Relaxed structures from a DFT study of Pd on Ge's site at the perfect screw dislocation in Ge (Fd-3m)

They can include metastable forms and reference structures, such as a clean host or a free molecule. Learned potentials proposed many of the starting structures, and made any amorphous part.

The defect in the dipole's cell (Ge575Pd, charge -1, net moment 1 μB), relaxed in r2SCAN:
576
Lattice="21.2816 -19.7002 2.0054 20.7081 19.7002 -2.014 0 0 16.0607" pbc="T T T"
Ge 30.174 10.246 -0.993
Ge 27.84 9.473 -0.761
Ge 13.866 6.911 -0.665
Ge 13.867 9.372 -0.73
Ge 25.524 6.191 -0.556
Ge 16.187 10.209 -0.584
Ge 23.176 10.283 -0.56
Ge 25.487 13.587 -0.597
Ge 18.555 6.137 -0.49
Ge 20.87 6.981 -0.477
Ge 20.857 9.441 -0.518
Ge 16.18 12.669 -0.543
Ge 23.166 12.745 -0.506
Ge 18.497 13.508 -0.464
Ge 18.589 3.679 -0.347
Ge 18.467 15.967 -0.318
Ge 20.775 16.822 -0.3
Ge 14.19 -0.475 0.045
Ge 16.448 0.379 -0.039
Ge 40.792 0.395 0.026
Ge 20.714 19.278 -0.04
Ge 5.838 0.471 0.091
Ge 30.071 0.513 0.306
Ge 14.117 -2.94 0.369
Ge 5.716 2.921 0.375
Ge 36.066 3.612 0.418
Ge 28.002 -2.828 0.477
Ge 33.753 2.74 0.548
Ge 8.048 3.673 0.626
Ge 11.827 -6.299 0.749
Ge 11.838 -3.878 0.667
Ge 8.047 6.153 0.724
Ge 30.442 -7.001 0.845
Ge 31.354 6.957 0.893
Ge 10.358 9.428 0.993
Ge 31.36 9.42 0.961
Ge 9.473 -6.992 1.091
Ge 10.36 6.96 1.081
Ge 32.767 -6.231 1.174
Ge 29.005 6.252 1.229
Ge 12.692 10.211 1.232
Ge 29.001 3.826 1.314
Ge 26.679 10.285 1.296
Ge 32.577 -3.8 1.399
Ge 7.063 -2.777 1.445
Ge 12.753 2.8 1.398
Ge 15.05 6.111 1.391
Ge 17.361 9.404 1.442
Ge 24.351 9.468 1.43
Ge 26.675 12.754 1.357
Ge 15.005 13.493 1.45
Ge 15.071 3.648 1.544
Ge 22.044 6.165 1.539
Ge 17.371 6.944 1.49
Ge 24.36 7.008 1.463
Ge 19.679 10.244 1.488
Ge 19.666 12.703 1.537
Ge 21.981 13.545 1.527
Ge 4.748 -3.644 1.573
Ge 26.712 2.91 1.588
Ge 34.949 -2.973 1.659
Ge 10.754 -0.568 1.673
Ge 19.764 2.855 1.697
Ge 22.071 3.705 1.675
Ge 21.946 16.003 1.675
Ge 26.646 0.45 1.911
Ge 17.542 -0.455 2.03
Ge 34.92 -0.521 1.954
Ge 24.387 -0.403 1.983
Ge 37.255 0.348 2.025
Ge 2.289 0.439 1.997
Ge 12.971 0.371 1.959
Ge 19.844 0.401 1.976
Ge 6.973 -0.342 2.12
Ge 20.032 -16.848 2.289
Ge 22.34 -15.99 2.304
Ge 22.245 -3.7 2.288
Ge 17.597 -2.913 2.27
Ge 24.556 -2.85 2.324
Ge 22.32 -13.53 2.434
Ge 19.957 -7.004 2.43
Ge 22.272 -6.158 2.434
Ge 15.289 -3.758 2.379
Ge 37.239 2.804 2.377
Ge 4.548 3.747 2.387
Ge 17.655 -12.772 2.482
Ge 24.635 -12.686 2.505
Ge 17.649 -10.309 2.529
Ge 24.636 -10.224 2.533
Ge 19.967 -9.464 2.479
Ge 15.301 -6.216 2.521
Ge 29.4 -3.589 2.465
Ge 15.335 -13.617 2.579
Ge 26.957 -6.914 2.584
Ge 10.625 -2.895 2.613
Ge 12.985 -9.504 2.741
Ge 26.952 -9.372 2.664
Ge 12.989 -7.052 2.743
Ge 32.551 3.624 2.686
Ge 29.277 -6.062 2.752
Ge 9.201 3.008 2.759
Ge 32.549 6.095 2.821
Ge 30.172 0.511 2.972
Ge 9.103 0.598 3.047
Ge 30.177 10.257 3.026
Ge 33.967 -7.031 3.218
Ge 8.3 -6.133 3.17
Ge 30.214 2.947 3.23
Ge 11.55 6.12 3.159
Ge 8.315 -3.658 3.288
Ge 11.553 3.648 3.308
Ge 27.852 7.006 3.296
Ge 13.862 9.409 3.287
Ge 27.847 9.469 3.28
Pd 31.564 -2.873 3.377
Ge 13.872 6.941 3.356
Ge 16.188 10.221 3.432
Ge 25.483 13.575 3.404
Ge 18.547 6.13 3.522
Ge 25.527 6.193 3.466
Ge 20.864 6.975 3.534
Ge 20.854 9.435 3.493
Ge 23.173 10.276 3.452
Ge 16.178 12.681 3.468
Ge 23.164 12.736 3.505
Ge 36.256 -3.747 3.614
Ge 3.542 -2.838 3.641
Ge 16.264 2.818 3.611
Ge 25.55 3.735 3.591
Ge 18.494 13.518 3.553
Ge 38.573 -2.912 3.707
Ge 23.243 2.888 3.704
Ge 18.577 3.67 3.663
Ge 18.462 15.978 3.698
Ge 20.77 16.826 3.719
Ge 27.998 -0.355 3.845
Ge 38.527 -0.453 3.962
Ge 3.379 -0.393 3.993
Ge 21.013 -0.423 4.013
Ge 16.309 0.37 3.982
Ge 23.3 0.432 3.981
Ge 40.831 0.401 4.005
Ge 20.693 19.281 4.002
Ge 13.989 -0.491 4.094
Ge 33.888 0.335 4.092
Ge 5.638 0.461 4.071
Ge 23.524 -16.806 4.281
Ge 18.848 -16.041 4.331
Ge 18.77 -3.734 4.293
Ge 21.078 -2.879 4.263
Ge 18.792 -6.192 4.431
Ge 25.817 -3.638 4.374
Ge 14.113 -2.941 4.383
Ge 28.185 -2.798 4.423
Ge 5.715 2.926 4.39
Ge 36.056 3.632 4.449
Ge 18.83 -13.577 4.468
Ge 25.815 -13.493 4.515
Ge 21.147 -12.726 4.452
Ge 21.144 -10.263 4.489
Ge 23.464 -9.416 4.525
Ge 16.477 -7.033 4.515
Ge 23.462 -6.953 4.465
Ge 31.723 -0.712 4.517
Ge 14.166 -12.795 4.635
Ge 16.48 -9.493 4.553
Ge 25.784 -6.103 4.551
Ge 11.78 -3.691 4.643
Ge 33.736 2.777 4.609
Ge 28.137 -12.667 4.684
Ge 14.166 -10.338 4.698
Ge 28.143 -10.203 4.689
Ge 7.994 3.868 4.678
Ge 30.476 -6.913 4.829
Ge 11.781 -6.171 4.75
Ge 8.006 6.291 4.751
Ge 30.47 -9.389 4.933
Ge 31.361 6.94 4.896
Ge 31.358 9.408 4.97
Ge 10.365 9.459 4.996
Ge 9.467 -6.975 5.116
Ge 10.358 6.992 5.081
Ge 32.813 -6.13 5.162
Ge 12.686 10.265 5.248
Ge 32.9 -3.658 5.252
Ge 29.049 6.131 5.252
Ge 26.661 10.308 5.306
Ge 7.073 -2.817 5.425
Ge 12.764 2.761 5.444
Ge 29.059 3.648 5.356
Ge 15.05 6.094 5.401
Ge 24.345 9.467 5.445
Ge 26.658 12.765 5.374
Ge 17.37 6.938 5.504
Ge 24.352 7.007 5.477
Ge 17.361 9.401 5.454
Ge 19.682 10.242 5.501
Ge 19.672 12.704 5.548
Ge 15.015 13.501 5.474
Ge 21.989 13.549 5.539
Ge 4.754 -3.663 5.573
Ge 26.723 2.906 5.601
Ge 15.08 3.625 5.562
Ge 22.036 6.168 5.551
Ge 35.184 -2.908 5.675
Ge 9.072 0.553 5.688
Ge 19.756 2.856 5.706
Ge 22.064 3.709 5.684
Ge 21.957 16.009 5.686
Ge 26.859 0.456 5.878
Ge 17.538 -0.459 5.992
Ge 6.857 -0.387 5.984
Ge 24.534 -0.394 5.99
Ge 35.205 -0.449 5.973
Ge 19.822 0.4 5.959
Ge 37.456 0.397 6.038
Ge 12.852 0.325 6.123
Ge 2.287 0.436 6.064
Ge 20.046 -16.844 6.295
Ge 22.353 -15.993 6.312
Ge 22.276 -3.689 6.296
Ge 17.59 -2.914 6.272
Ge 24.602 -2.843 6.328
Ge 22.332 -13.532 6.446
Ge 19.966 -6.995 6.448
Ge 22.284 -6.148 6.449
Ge 15.285 -3.764 6.395
Ge 37.287 2.835 6.381
Ge 4.543 3.743 6.4
Ge 17.657 -12.761 6.501
Ge 24.647 -12.686 6.519
Ge 17.653 -10.299 6.545
Ge 24.643 -10.226 6.547
Ge 19.972 -9.455 6.497
Ge 15.301 -6.222 6.526
Ge 15.338 -13.605 6.607
Ge 26.969 -6.935 6.6
Ge 29.327 -3.631 6.62
Ge 9.202 2.88 6.623
Ge 12.98 -9.502 6.724
Ge 26.969 -9.402 6.675
Ge 12.98 -7.042 6.706
Ge 32.51 3.63 6.738
Ge 29.294 -6.103 6.785
Ge 10.624 -3.023 6.776
Ge 32.527 6.104 6.847
Ge 30.174 10.246 7.034
Ge 10.724 -0.613 7.06
Ge 31.748 -0.572 7.09
Ge 33.958 -6.958 7.246
Ge 8.278 -6.131 7.193
Ge 31.676 -2.995 7.244
Ge 11.528 6.121 7.159
Ge 8.274 -3.661 7.336
Ge 11.512 3.645 7.286
Ge 27.839 7.019 7.257
Ge 13.864 9.387 7.278
Ge 27.84 9.471 7.263
Ge 30.199 2.869 7.405
Ge 13.864 6.922 7.351
Ge 16.187 10.211 7.444
Ge 25.486 13.586 7.432
Ge 18.554 6.138 7.538
Ge 25.526 6.186 7.471
Ge 20.857 9.441 7.511
Ge 23.176 10.283 7.469
Ge 16.183 12.671 7.484
Ge 23.165 12.745 7.525
Ge 3.563 -2.842 7.647
Ge 16.283 2.823 7.634
Ge 25.544 3.727 7.604
Ge 20.87 6.981 7.552
Ge 18.5 13.51 7.567
Ge 36.319 -3.747 7.661
Ge 23.235 2.886 7.707
Ge 18.588 3.68 7.681
Ge 18.491 15.968 7.726
Ge 20.792 16.822 7.74
Ge 38.611 -2.902 7.755
Ge 23.29 0.428 7.94
Ge 3.519 -0.393 8.016
Ge 20.987 -0.424 7.996
Ge 27.867 -0.387 8.027
Ge 38.54 -0.449 8.031
Ge 33.888 0.335 7.95
Ge 16.448 0.377 7.987
Ge 20.721 19.278 7.994
Ge 14.19 -0.477 8.073
Ge 40.82 0.408 8.052
Ge 5.837 0.471 8.119
Ge 23.517 -16.805 8.306
Ge 18.881 -16.012 8.34
Ge 18.766 -3.727 8.298
Ge 21.076 -2.879 8.264
Ge 18.784 -6.187 8.443
Ge 25.77 -3.659 8.408
Ge 14.114 -2.941 8.396
Ge 30.068 0.563 8.401
Ge 5.716 2.92 8.403
Ge 18.848 -13.558 8.479
Ge 25.814 -13.498 8.539
Ge 21.161 -12.716 8.461
Ge 21.151 -10.258 8.501
Ge 23.468 -9.416 8.538
Ge 16.469 -7.032 8.53
Ge 23.461 -6.957 8.481
Ge 28.095 -2.82 8.533
Ge 36.08 3.633 8.451
Ge 16.475 -9.492 8.569
Ge 25.782 -6.12 8.566
Ge 33.769 2.766 8.589
Ge 14.15 -12.78 8.655
Ge 14.148 -10.311 8.711
Ge 28.132 -10.203 8.738
Ge 11.836 -3.879 8.695
Ge 8.048 3.672 8.654
Ge 28.127 -12.658 8.752
Ge 11.826 -6.3 8.778
Ge 8.047 6.152 8.752
Ge 30.47 -6.954 8.87
Ge 31.352 6.966 8.922
Ge 30.468 -9.423 8.96
Ge 10.36 9.424 9.021
Ge 31.36 9.427 8.991
Ge 9.472 -6.992 9.119
Ge 10.361 6.956 9.107
Ge 32.787 -6.155 9.244
Ge 28.988 3.86 9.344
Ge 28.997 6.278 9.259
Ge 12.698 10.192 9.253
Ge 26.679 10.284 9.323
Ge 32.79 -3.68 9.379
Ge 12.751 2.8 9.424
Ge 15.049 6.109 9.41
Ge 26.675 12.753 9.385
Ge 7.059 -2.779 9.476
Ge 17.37 6.943 9.518
Ge 24.36 7.007 9.489
Ge 17.359 9.403 9.471
Ge 24.351 9.467 9.458
Ge 19.677 10.242 9.518
Ge 15.011 13.482 9.484
Ge 4.744 -3.645 9.604
Ge 26.71 2.916 9.62
Ge 15.07 3.646 9.566
Ge 22.043 6.164 9.567
Ge 19.664 12.701 9.569
Ge 21.979 13.544 9.559
Ge 35.119 -2.933 9.658
Ge 10.753 -0.57 9.702
Ge 19.763 2.855 9.724
Ge 22.07 3.703 9.701
Ge 21.945 16.001 9.718
Ge 26.634 0.451 9.935
Ge 35.01 -0.484 9.966
Ge 24.375 -0.399 10.013
Ge 2.293 0.437 10.03
Ge 12.97 0.37 9.987
Ge 19.843 0.4 9.999
Ge 17.541 -0.455 10.056
Ge 37.321 0.376 10.051
Ge 6.969 -0.344 10.151
Ge 20.045 -16.837 10.316
Ge 22.35 -15.983 10.333
Ge 22.241 -3.7 10.311
Ge 17.596 -2.913 10.292
Ge 24.547 -2.847 10.344
Ge 15.288 -3.757 10.404
Ge 37.263 2.825 10.405
Ge 4.545 3.739 10.418
Ge 22.325 -13.524 10.463
Ge 17.662 -12.763 10.512
Ge 24.64 -12.683 10.535
Ge 19.969 -9.46 10.508
Ge 19.958 -7.001 10.459
Ge 15.301 -6.215 10.549
Ge 22.272 -6.157 10.461
Ge 15.342 -13.603 10.611
Ge 17.652 -10.303 10.559
Ge 24.639 -10.222 10.564
Ge 26.959 -6.917 10.626
Ge 10.625 -2.896 10.642
Ge 26.955 -9.376 10.699
Ge 29.313 -3.645 10.683
Ge 32.549 3.641 10.718
Ge 12.986 -9.501 10.77
Ge 12.989 -7.05 10.772
Ge 29.298 -6.12 10.816
Ge 9.199 3.004 10.789
Ge 32.545 6.109 10.851
Ge 30.081 0.603 11.012
Ge 9.101 0.594 11.077
Ge 30.176 10.261 11.057
Ge 33.983 -7.058 11.246
Ge 8.299 -6.134 11.199
Ge 11.548 6.112 11.187
Ge 8.315 -3.658 11.318
Ge 30.194 3.012 11.272
Ge 11.552 3.641 11.335
Ge 27.845 7.018 11.33
Ge 13.866 9.383 11.311
Ge 27.845 9.477 11.313
Ge 31.617 -2.888 11.391
Ge 13.875 6.922 11.38
Ge 25.484 13.573 11.435
Ge 25.523 6.197 11.496
Ge 20.854 9.432 11.523
Ge 16.186 10.212 11.464
Ge 23.173 10.273 11.482
Ge 16.175 12.673 11.506
Ge 23.164 12.734 11.536
Ge 16.262 2.82 11.638
Ge 25.541 3.74 11.621
Ge 18.546 6.129 11.55
Ge 20.863 6.973 11.563
Ge 18.489 13.514 11.588
Ge 36.281 -3.76 11.659
Ge 3.541 -2.842 11.679
Ge 23.236 2.891 11.733
Ge 18.576 3.668 11.692
Ge 38.588 -2.915 11.752
Ge 18.443 15.973 11.752
Ge 20.756 16.821 11.763
Ge 27.95 -0.342 11.9
Ge 38.542 -0.457 12.001
Ge 3.376 -0.397 12.028
Ge 21.002 -0.422 12.04
Ge 16.309 0.372 12.009
Ge 23.285 0.437 12.009
Ge 40.84 0.399 12.042
Ge 20.686 19.275 12.044
Ge 13.99 -0.49 12.123
Ge 33.962 0.364 12.085
Ge 5.634 0.455 12.104
Ge 23.523 -16.809 12.313
Ge 18.759 -3.734 12.316
Ge 21.061 -2.879 12.282
Ge 18.866 -16.028 12.361
Ge 25.734 -3.643 12.419
Ge 14.114 -2.94 12.411
Ge 31.742 -0.575 12.364
Ge 5.711 2.919 12.422
Ge 18.837 -13.568 12.498
Ge 25.809 -13.504 12.546
Ge 21.152 -12.722 12.482
Ge 21.143 -10.261 12.519
Ge 16.475 -7.032 12.544
Ge 23.452 -6.957 12.496
Ge 18.789 -6.192 12.459
Ge 28.049 -2.784 12.525
Ge 36.068 3.64 12.477
Ge 16.48 -9.491 12.583
Ge 23.461 -9.419 12.555
Ge 25.77 -6.111 12.587
Ge 33.749 2.794 12.628
Ge 14.167 -12.789 12.667
Ge 28.129 -12.688 12.715
Ge 14.165 -10.334 12.728
Ge 28.129 -10.231 12.724
Ge 11.781 -3.69 12.672
Ge 7.99 3.856 12.71
Ge 11.782 -6.17 12.78
Ge 7.999 6.275 12.784
Ge 30.46 -6.986 12.896
Ge 31.357 6.947 12.929
Ge 30.457 -9.446 12.975
Ge 10.36 9.422 13.037
Ge 31.357 9.413 13.001
Ge 9.467 -6.972 13.146
Ge 10.354 6.964 13.116
Ge 32.817 -6.304 13.232
Ge 32.814 -3.886 13.332
Ge 29.041 6.149 13.29
Ge 12.693 10.189 13.29
Ge 26.661 10.309 13.341
Ge 29.045 3.671 13.401
Ge 15.049 6.092 13.435
Ge 26.658 12.766 13.407
Ge 7.075 -2.819 13.457
Ge 12.763 2.76 13.475
Ge 17.37 6.935 13.536
Ge 24.349 7.009 13.509
Ge 17.362 9.397 13.486
Ge 24.344 9.468 13.476
Ge 19.682 10.239 13.532
Ge 14.997 13.482 13.509
Ge 4.757 -3.666 13.607
Ge 26.71 2.92 13.635
Ge 15.08 3.624 13.594
Ge 22.034 6.169 13.582
Ge 19.671 12.701 13.58
Ge 21.989 13.546 13.57
Ge 35.09 -2.951 13.663
Ge 9.072 0.55 13.72
Ge 19.753 2.857 13.737
Ge 22.06 3.71 13.716
Ge 21.957 16.007 13.72
Ge 26.82 0.474 13.925
Ge 17.535 -0.457 14.023
Ge 35.172 -0.487 14
Ge 6.857 -0.389 14.016
Ge 24.503 -0.389 14.024
Ge 19.818 0.401 13.991
Ge 2.281 0.43 14.101
Ge 37.432 0.366 14.067
Ge 12.854 0.324 14.153
Ge 20.048 -16.847 14.328
Ge 22.353 -15.998 14.344
Ge 22.228 -3.692 14.324
Ge 17.588 -2.912 14.303
Ge 15.284 -3.763 14.426
Ge 24.531 -2.84 14.36
Ge 37.274 2.812 14.411
Ge 4.537 3.734 14.432
Ge 22.328 -13.538 14.477
Ge 17.659 -12.76 14.531
Ge 19.968 -9.457 14.527
Ge 19.957 -6.998 14.478
Ge 22.27 -6.152 14.478
Ge 15.34 -13.6 14.637
Ge 24.641 -12.695 14.551
Ge 17.651 -10.3 14.576
Ge 24.632 -10.237 14.578
Ge 26.946 -6.955 14.632
Ge 15.301 -6.221 14.557
Ge 26.955 -9.421 14.707
Ge 12.979 -7.04 14.737
Ge 29.246 -3.658 14.65
Ge 9.202 2.876 14.657
Ge 12.979 -9.5 14.756
Ge 29.266 -6.134 14.826
Ge 10.628 -3.024 14.807
Ge 32.508 3.624 14.762
Ge 32.524 6.1 14.874
Ge 31.718 -0.662 15.003
Ge 10.726 -0.614 15.091
Ge 8.279 -6.13 15.225
Ge 11.528 6.113 15.198
Ge 33.974 -7.064 15.291
Ge 31.599 -3.08 15.263
Ge 11.512 3.639 15.321
Ge 27.839 7.021 15.299
Ge 8.277 -3.66 15.368
Ge 30.2 2.845 15.422
Ge 25.539 3.735 15.642
Ge 36.201 -3.764 15.7
Ge 3.564 -2.843 15.678
Ge 16.282 2.826 15.669
Ge 23.231 2.889 15.741
Ge 38.529 -2.92 15.791
Ge 3.519 -0.394 16.048
Ge 20.98 -0.423 16.032
Ge 27.841 -0.395 16.044
Ge 33.834 0.295 15.957
Ge 23.281 0.432 15.982
Ge 38.502 -0.466 16.073
Ge 23.511 -16.812 16.34
Ge 18.758 -3.728 16.335
Ge 21.064 -2.878 16.305
Ge 18.869 -16.028 16.371
Ge 25.705 -3.671 16.412
Ge 18.84 -13.57 16.51
Ge 21.153 -12.726 16.493
Ge 21.143 -10.268 16.532
Ge 23.444 -6.967 16.509
Ge 18.781 -6.189 16.476
Ge 25.805 -13.509 16.571
Ge 16.473 -9.494 16.6
Ge 23.458 -9.425 16.569
Ge 16.466 -7.034 16.562
Ge 25.759 -6.129 16.592
Ge 14.148 -12.783 16.686
Ge 14.146 -10.314 16.742
Ge 28.117 -12.675 16.783
Ge 28.117 -10.226 16.769
Ge 30.449 -9.457 16.99
